Computed values

COS on the (0001) face of low-quartz SiO2 bearing 9.7 geminal silanol groups per nm², non-dissociative adsorption, θ = 0.70 nm⁻²; r2SCAN+rVV10; minimum non-bonding separation of adsorbate O from surface Si 3.34 angstrom; largest-magnitude change in S-C bond length on adsorption (signed) -0.004 angstrom; largest-magnitude change in C-O bond length on adsorption (signed) 0.002 angstrom
CoCp(CO)2 adsorbed on Si(100)-(2×1), with one F on each dimer atom, non-dissociative adsorption, θ = 0.85 nm⁻²; r2SCAN+rVV10 (remark: at best metastable, as a reacted form is lower in r2SCAN+rVV10); minimum non-bonding separation of adsorbate O from surface Si 3.00 angstrom; largest-magnitude change in Co-C bond length on adsorption (signed) -0.023 angstrom; largest-magnitude change in C-O bond length on adsorption (signed) 0.013 angstrom